the zincblende aluminum arsenide(110) surface (6.0 Å thick film) was studied in PBE, where its IP equals 5.2 eV. In the lab, AlAs (F-43m) shows an ionisation energy of 6 eV.
the hexagonal lithium iodide(10-10) surface (4.0 Å thick film) was studied in HSE06, where its IP equals 7.4 eV. As measured, LiI (Fm-3m) has an ionisation energy of 7.3 eV (photoemission threshold).
Within LDA, the (110) surface of CdO in F-43m (9.0 Å film) is found to have an IP of 6.1 eV.
A sheet of ordered TlCl0.5I0.5 in Amm2 (layer count 3) was studied in HSE06@PBE (remark: doubtful), where its IP equals 5.2 eV.
Within HSE06@PBE, the In2GaP3(11-20) surface in P3m1 (6.1 Å thick film) is found to have an IP of 5.7 eV.
the ordered ZnS0.8Te0.2(100) surface in I-4m2 (7.8 Å thick film) was studied in PBEsol, where its IP equals 5.1 eV.
Within LDA, the vacancy-ordered double perovskite rubidium hexaiodoplatinate(111) surface (12.9 Å thick film) is found to have an IP of 5.5 eV.
The (010) surface of Ge2BiSbTe5 in Cm (12.1 Å film) was studied in HSEsol, where its IP equals 5.0 eV.
A (110) film of gallium(III) nitride (approx. thickness 11 Å, In instead of the outermost Ga) was studied in PBE+D4, where its IP equals 4.7 eV.
A sheet of HAlO2 in Cmc21 (1L) was studied in r2SCAN+rVV10, where its IP equals 6.0 eV.
The (11-20) surface of SnGeSeTe in R3m (4.2 Å film) was studied in PBEsol, where its IP equals 4.7 eV.
Within LDA, a sheet of α-stannous oxide in P4/nmm (layer count 2) is found to have an IP of 4.6 eV. When SnO (P4/nmm) is measured, the ionisation energy is 4.65 eV (film, p-type, measured in air, photoelectron spectroscopy in air).
The (010) surface of GeSi2N4 in P21/m (5.9 Å film) was studied in HSE06, where its IP equals 7.0 eV.
the cadmium sulphide(10-10) surface in P63/mmc (9.9 Å thick film) was studied in r2SCAN, where its IP equals 6.0 eV. When CdS (P63mc) is measured, the ionisation energy is 7.21 eV.
A sheet of tungsten disulphide was studied in PBEsol, where its IP equals 5.7 eV.
Within LDA, a sheet of HfNI in R-3m (3 layers) is found to have an IP of 5.2 eV.
Within PBE, the ordered Hg0.5Cd0.5Se0.5Te0.5(11-20) surface in R3m (9.1 Å thick film) is found to have an IP of 5.3 eV.
The (010) surface of sodium cuprate(III) in C2/m (8.3 Å thick film) was studied in WC, where its IP equals 4.0 eV.
Within r2SCAN+D3(BJ), substitutional P (P_{C}) in a sheet of carbon (1 out of 32) is found to have an IP of 4.6 eV.
A sheet of Hf3S5Se was studied in PBEsol, where its IP equals 6.1 eV.
A sheet of 4H-tin(IV) sulfide (layer count 4) was studied in PBE+D3(BJ) (remark: doubtful), where its IP equals 6.6 eV. In experiments on SnS2 (P-3m1), the ionisation energy is 6.44 eV (single crystal, 300 K, slight surface contamination, possible band bending, XPS).
Within PBE+D3(BJ), a sheet of tetradymite-type Sb2SeTe2 (1L) is found to have an IP of 4.9 eV.
A sheet of WSSe was studied in HSE06 (remark: doubtful), where its IP equals 5.5 eV.
Within PBE, the CaPbB4C4(100) surface in I422 (5.4 Å thick film) is found to have an IP of 4.6 eV.